compound  space group  functional  remark  result
ordered Sn<sub>0.375</sub>Si<sub>0.625</sub>  R3m, #160  DFT (PBE)  doubtful  density of states within about 0.2 eV of the Fermi level 0.030 states/eV per atom
L12 PdAu3  Pm-3m  SevenNet-l3i5 (machine-learned potential)  -  shear modulus (Hill average) 27.56 GPa; Young's modulus (Hill average) 77.99 GPa; elastic constant C11 174.7 GPa; elastic constant C12 141.5 GPa; elastic constant C44 38.69 GPa; Poisson's ratio (Hill average) 0.415